compound	space group	case	theory	remark	formation energy E$_{f}$ [eV]
MgCdZnSe$_{3}$	P6$_{3}$mc, no. 186	point defect H$_{i}^{×}$, 36-site supercell, all Δμ = 0 relative to the elemental phases	PET-MAD-S 1.6 (machine-learned potential)	-	2.0
ordered Hf$_{0.2}$Zr$_{0.8}$Se$_{2}$	C2/m, no. 12	point defect V$_{Se}^{×}$ (site 1 of 5), 30-site supercell, all Δμ = 0 relative to the elemental phases	PET-OMat-S (machine-learned potential)	doubtful: it includes the strain energy of another functional's geometry	2.7
VMnNi$_{14}$	P4/mmm, no. 123	point defect Mn$_{Ni}^{×}$ (site 2 of 5), 32-site supercell, all Δμ = 0 relative to the elemental phases	r2SCAN	doubtful	-0.8
CaScCu$_{2}$Ga$_{2}$	P$\bar{3}$m1, no. 164	point defect Ga$_{Sc}^{×}$, 36-site supercell, all Δμ = 0 relative to the elemental phases	PET-MAD-S 1.6 (machine-learned potential)	-	1.6
W3Si5C8	Cm	neutral Si-on-C antisite (site 4 of 8), 32-atom cell, from the pure elements	PBEsol	-	1.8
La$_{2}$Pd$_{6}$BSn	C2/m, no. 12	point defect V$_{Pd}^{×}$, 30-site supercell, all Δμ = 0 relative to the elemental phases	HSE06	doubtful: it includes the strain energy of another functional's geometry	1.8
PtAuBi$_{6}$	C2/m, no. 12	point defect V$_{Pt}^{×}$, 32-site supercell, all Δμ = 0 relative to the elemental phases	PET-OMAD-S (machine-learned potential)	-	0.9
Hf$_{6}$NbC$_{4}$N$_{3}$	Cm, no. 8	point defect N$_{C}^{×}$ (site 1 of 4), 42-site supercell, all Δμ = 0 relative to the elemental phases	PBEsol	doubtful	-2.0